Simulation summary

Rh₂PdGa in I4/mmm by DFT-PBEsol -> volume 13.8 Å³/atom
BaSeI in C2/m by DFT-PBEsol -> volume 37.6 Å³/atom
MgCdAs₄ in P222₁, superlattice, 2/2 stacking by PET-OMat-S (machine-learned potential) -> volume 25.7 Å³/atom
Al₄AsS₃ in I4/mmm, uniaxially strained by +3.6% along [001] by TM -> volume 17.2 Å³/atom